Al2B3N5 (I-4m2) (+2% biaxial strain in the (100) plane, other dimensions held) was studied in AK13, where its computed smallest valence-to-conduction band gap at the same k-point equals 4.322 eV.
ordered Sr₀.₅Ca₀.₅PbO₃ (Pmc2₁) was studied in PBEsol, where its cell volume per atom equals 14.2 Å^3/atom.